Computed values

| compound | symmetry | case | theory | remark | result |
|---|---|---|---|---|---|
| CsRbNa2Cu2P2 | Pm, No. 6 | - | WC | doubtful | orientationally averaged effective hole mass (harmonic average) 1.767 mₑ |
| AuSbTe | C2/c, No. 15 | - | r²SCAN+rVV10+SOC | doubtful | orientationally averaged effective hole mass (harmonic average) 0.210 mₑ |
| RbCdIrCl6 | P312, No. 149 | - | DFT-HSE06 | doubtful | orientationally averaged effective hole mass (harmonic average) 2.826 mₑ |
| MgZn4S4Se | Imm2, No. 44 | - | DFT-r2SCAN | - | orientationally averaged effective hole mass (harmonic average) 0.511 mₑ |
| In2TeSe | Cm, No. 8 | freestanding sheet, layer number N = 1 | r²SCAN+D4 | - | orientationally averaged effective hole mass (harmonic average) 0.783 mₑ |
| Rb2AuCl | R-3m, No. 166 | - | mBEEF | - | orientationally averaged effective hole mass (harmonic average) 3.012 mₑ |
| SbAsP6 | R3, No. 146 | - | r²SCAN+D3(BJ) | doubtful | orientationally averaged effective hole mass (harmonic average) 0.553 mₑ |
| RbNaCdTeSe | Ama2, No. 40 | - | DFT-PBEsol | - | orientationally averaged effective hole mass (harmonic average) 0.451 mₑ; highest Γ-point phonon frequency of the simulation cell 214.7 1/cm; ΔE_mix vs. P2/m RbNaCdTe2 and P2/m RbNaCdSe2 2.993 meV atom⁻¹ |